Computed values

When a B atom (bonded to 3 F, and to N of the surface) of intact adsorbed BF3 on clean (101̄0)-oriented AlN surface (coverage = 1.08/nm2) is calculated with r2SCAN ΔSCF on r2SCAN+rVV10 geometries (remark: its lab check passed, but had no case like this; at best metastable, as a reacted form is lower; a bond of the surface opens), the BE(B 1s) relative to E_vac of the surface prior to adsorption (single-line experimental calibration) is 199.18 eV.